transition-state theory on HSE06-D3(BJ)//r2SCAN+rVV10 run on α-cristobalite SiO₂(101) slab terminated with NH₂ at 4.9 groups/nm², reaction N-H* + RuO4 → N-RuO3(OH)*, 1.63 nm² cell, gas at 10 Pa (remark: r2SCAN+rVV10 missed its lab check on sticking probabilities; its electronic state is in doubt; the product can fall back, so it assumes a further step that takes 1 s; the slab has a lower form; the surface is metastable, as it has a lower form) finished: log10 of the net rate per site in s⁻¹ at 150 °C, ignoring competing reactions = -18.1, log10 of the net rate per site in s⁻¹ at 250 °C, ignoring competing reactions = -17.1, log10 of the net rate per site in s⁻¹ at 350 °C, ignoring competing reactions = -16.4, log10 of the net rate per site in s⁻¹ at 450 °C, ignoring competing reactions = -15.9